First-principles data

Sc4PSe3 [Pm-3m], +2% biaxial strain in the (111) plane, other dimensions held; LDA; density of states within about 0.2 eV of the Fermi level 0.486 states/eV per atom; energy relative to the unstrained cell 10.94 meV/atom; mean in-plane stress, positive in tension 4.416 GPa
AcCuOTe [P4/nmm, tetragonal], +1% equibiaxial strain in (001); r2SCAN; lattice constant a 4.334 Å; lattice constant c 9.369 Å; density 8.195 g/cm³; mean distance to the nearest neighbour 2.579 Å; shortest distance from Te to its first shell of neighbours 2.664 Å; longest distance from Te to its first shell of neighbours 2.664 Å